Computed values

- CuO$_2$Pd (space group R$\bar{3}$m, #166): PET-OMat-S (machine-learned potential) bulk modulus K 152 GPa